First-principles data

compound	system	method	remark	d<sub>min</sub>(Zr–O) [angstrom]	max. Zr-O bond distance [angstrom]
hydroxylated monoclinic ZrO2(-111), with 4.5 bridging OH per nm²	surface Zr atom (bonded to 6 O; 1.3 Å below the adsorbate-free surface's top heavy atom) beside the adsorbed product of the step O-H* + GaMe3 → O-GaMe2* + CH4, coverage 0.75 per nm²	r2SCAN+rVV10	the product may have lower forms	1.98	2.21